First-principles data

MgGeP2 (space group P-4m2), temperature: 300 by r2SCAN -> max. principal κ<sub>L</sub> (300 K, BTE, r2SCAN) 34.84 W/mK, isotopically pure average lattice thermal conductivity at 300 K (r2SCAN, BTE) 32.81 W/mK, 4-phonon to total scattering rate ratio for heat-carrying modes (phonon BTE, r2SCAN, 300 K) 7.5 %, Λ<sub>50</sub> at 300 K (phonon BTE, r2SCAN) 104.5 nm, κ<sub>ph</sub>,a (300 K, r2SCAN BTE) 34.84 W/mK, r2SCAN lattice thermal conductivity κ<sub>L</sub> in the b direction at 300 K from the phonon Boltzmann equation 34.84 W/mK
Cs<sub>2</sub>PbCl<sub>2</sub>F<sub>2</sub> (space group I4/mmm) by r2SCAN -> electronic contribution to the dielectric constant from r2SCAN 2.86
Li<sub>5</sub>Sn<sub>2</sub>Bi (space group P4/mmm) by r2SCAN+rVV10 -> width of the energy window where the principal components of Re ε differ in sign 0.00 eV, CIELAB chroma 8, lightness in CIE L*a*b* colour space 78, CIELAB a* 0.00, b* component in CIE L*a*b* color space 8, smallest principal plasma frequency ħω_p 5.24 eV
boron monoxide (space group Pnnm) by HSE06 -> calculated bandgap energy 4.12 eV